formula, space group, theory, result
Ba2Ca2BiPO, I4mm, r²SCAN+rVV10, energy separation between the two highest valence bands 0.00 eV
Ba2 Eu1 I6, P6̄2m, r²SCAN+rVV10, avg. Bader vol. (Ba) 28.6 Å3; avg. Bader vol. (Eu) 22.1 Å3; avg. Bader vol. (I) 45.7 Å3
Mg2 Ni1 O3, C2/m, r²SCAN+U shifted to the HSE06 gap, photon energy at which the direct absorption coefficient reaches 1 μm⁻¹ 5.51 eV; calculated absorption edge offset above Eg 0.15 eV; photon energy at which the direct absorption coefficient reaches 10 μm⁻¹ 5.66 eV; coefficient of direct absorption for 589 nm light 0.00 per μm; maximum theoretical PV efficiency for a 0.5-micrometer-thick absorber (direct absorption only) 0.0 %
Br6 Ga1 Hf1 Rb1, P3̄1c, r²SCAN+rVV10, EFG tensor eigenvalue Vzz for Rb 0.35 ×10²¹ V/m²; Rb quadrupolar asymmetry parameter ηQ 0.00; unsigned quadrupole coupling constant (QCC) of Rb 1.14 MHz; highest-frequency Rb NQR line 0.570 MHz; EFG tensor eigenvalue Vzz for Ga 0.79 ×10²¹ V/m²; Ga quadrupolar asymmetry parameter ηQ 0.00
La6ZnBi2, P-62m, r²SCAN+rVV10, mean Bader charge on lanthanum atoms 0.88 e; mean Bader charge on zinc atoms -1.72 e; mean Bader charge on bismuth atoms -1.77 e
C₅H₆N₄O, P2₁, r²SCAN+rVV10, electron band mass 6.70 m_e
Ba3 Ca1, P2/m, DFT-r2SCAN, "relative change in magnetic moment per unit volumetric strain, (dM/M)/(dV/V) 0.47; bulk modulus of elasticity 9.7 GPa"
Ni1 Pt1, Pmmn, DFT-r2SCAN, avg. Bader vol. (Ni) 10.4 Å3; avg. Bader vol. (Pt) 16.0 Å3
Ru3 Sc2 V1, Cmmm, DFT-r2SCAN, CIELAB lightness L* 82; colour parameter a* 1; CIELAB yellow-blue coordinate b* 2; C* 2
AgTaF6, R-3, DFT-r2SCAN, electron density-of-states effective mass 7.5 m_e; effective conduction band density of states (300 K) 5.2e+20 cm^-3; energy separation to the next conduction band 0.11 eV; effective hole mass 6.9 m_e; mh* (DOS) 21 m_e; NV (300 K) 2.4e+21 cm^-3
Au2 In1 Sb1 Se4, P1, r²SCAN+rVV10, average volume per atom 28 Å^3/atom
Ce4Rh4Si3, C2/c, DFT-r2SCAN, magnetic moment per atom 0.3 μ_B/atom